r2SCAN+rVV10 gives SnAs2Te4 in Cmcm a N_5s(EF) of Sn in states/(eV·Sn atom) of 0.014, a N_5p(EF) of Sn in states/(eV·Sn atom) of 0.015, a N_4s(EF) of As in states/(eV·As atom) of 0.002, a N_4p(EF) of As in states/(eV·As atom) of 0.018, a N_5s(EF) of Te in states/(eV·Te atom) of 0.001 and a N_5p(EF) of Te in states/(eV·Te atom) of 0.023.
DFT-r2SCAN gives LaSc2Zr in Pmmm an energy width ΔE of the hyperbolic window of 0.00 eV and an interband ε2 averaged over 800–2500 nm of 43.
DFT-r2SCAN gives Y2Pd3ZnSn4 in P-4m2 a zz component of the Y electric-field-gradient tensor in its principal axis system of 4.52 ×10²¹ V/m², a η of the EFG at Y of 0.05, a zz component of the Zn electric-field-gradient tensor in its principal axis system of -1.45 ×10²¹ V/m², a η of the EFG at Zn of 0.00, a Zn NQCC (absolute value) of 4.29 MHz and a position of the highest-frequency peak in the zinc NQR spectrum of 1.29 MHz.
DFT-r2SCAN gives Sc2ZnP in Amm2 an electron occupation of the 3d subshell per scandium atom of 2.0, a centre of gravity of the occupied Sc 3d states with respect to the Fermi energy of -1.78 eV, an electron occupation of the 3d subshell per zinc atom of 9.9, a centre of gravity of the occupied Zn 3d states with respect to the Fermi energy of -7.64 eV, an electron occupation of the 3p subshell per phosphorus atom of 4.2 and a centre of gravity of the occupied P 3p states with respect to the Fermi energy of -3.78 eV.
r2SCAN+rVV10 shifted to the HSE06 gap predicts that Rb2Na3InBr6 in C2/m has a direct optical absorption onset E_onset at 1 μm⁻¹ of 3.91 eV, a calculated E_onset − Eg of 0.24 eV, a direct optical absorption onset E_onset at 10 μm⁻¹ of 4.07 eV, a direct absorption coefficient at 589 nm of 0.00 per μm and an ideal solar cell efficiency for a 0.5 μm thick absorber with direct absorption only of 0.1 %.
DFT-r2SCAN gives K3SmGa3B12S12I in P6_322 (remark: 4f levels left out) an energy above the convex hull of 0.0 meV per atom, a crystal density of 2.75 g cm⁻³ and a formation energy per atom including spin-orbit coupling of -0.934 eV atom⁻¹.
DFT-r2SCAN predicts that Ca4MgIn3 in R-3m has a D(EF) of 0.44 per eV per atom.
DFT-r2SCAN predicts that melilite-type Dy2Be2GeO7 has an energy spacing of the two uppermost valence bands of 0.00 eV.
DFT-r2SCAN predicts that FeCuSb2 in P-3m1 has a N_3d(EF) of Fe in states/(eV·Fe atom) of 0.86, a N_3d(EF) of Cu in states/(eV·Cu atom) of 0.17, a N_5s(EF) of Sb in states/(eV·Sb atom) of 0.041 and a N_5p(EF) of Sb in states/(eV·Sb atom) of 0.38.
r2SCAN shifted to the HSE06 gap with spin–orbit coupling gives RbCaBiCl6 in P-31c a long-wavelength refractive index of 1.79, a high-frequency relative permittivity of 3.20, an index of refraction at 589 nm of 1.85, a long-wavelength birefringence of 0.024, a birefringence value (Δn) at λ = 589 nm of 0.028 and a Vd of 17.
DFT-r2SCAN gives MgCr2V2S8 in Imm2 an electron occupation of the 3d subshell per chromium atom of 4.7, a Cr 3d-band center vs. VBM (occupied states) of -2.38 eV, an electron occupation of the 3d subshell per vanadium atom of 3.6, a V 3d-band center vs. VBM (occupied states) of -2.58 eV, an electron occupation of the 3p subshell per sulfur atom of 4.7 and a S 3p-band center vs. VBM (occupied states) of -3.10 eV.
DFT-r2SCAN predicts that AgTiF5 in C2/c has an effective mass of electrons of 3.60 mₑ.
DFT-r2SCAN predicts that CaCoSi2 in Cmcm has a ħω_p (intraband, unscreened) of 4.03 eV, a lowest of the three principal unscreened plasma energies of 3.30 eV, a ħω of the lowest plasmon of 16.27 eV, a LSPR quality factor −ε′/ε″ (λ = 633 nm) of 0.17, an αs (opaque sample) of 49 % and a daylight transmittance of a 10 nm film of 41 %.
DFT-r2SCAN predicts that Ca5AuZn4 in P4/mmm has a ħω_p (intraband, unscreened) of 5.80 eV, a lowest of the three principal unscreened plasma energies of 5.54 eV, a ħω of the lowest plasmon of 11.53 eV, a LSPR quality factor −ε′/ε″ (λ = 633 nm) of 0.88, an αs (opaque sample) of 29 % and a daylight transmittance of a 10 nm film of 46 %.
DFT-r2SCAN gives Y2ScAgN in P4/mmm an abs. cross section per particle volume (small sphere in water, 400–700 nm) of 18 μm²/μm³ and an abs. cross section per particle volume (small sphere in water, 700–1350 nm) of 8.9 μm²/μm³.
r2SCAN+U predicts that Sr4Ca3MnO8 in R-3m has an atomic volume of 15.0 A^3/atom.